{"compound": "ZrSn2S6", "space_group": "C2/m", "system": "-2.25% biaxial strain in the (001) plane", "method": "rev-vdW-DF2", "remark": "doubtful", "harmonic average of the effective mass of holes over crystal directions [m_e]": 0.636}